First-principles data

| compound | space group | case | method | result |
|---|---|---|---|---|
| La2Fe2Si2C | C2/m | (001) surface, ending in La over Si | r²SCAN | atom-projected moment m of the Fe atoms closest to the surface 1.66 μ_B |
| Pd3Pt2Ag | P4/mmm | (100) surface, ending in Pd (out of 3 Pd) over PtAg (out of Pt2Ag) and 3 Pd | r²SCAN | E_vac − EF 4.85 eV |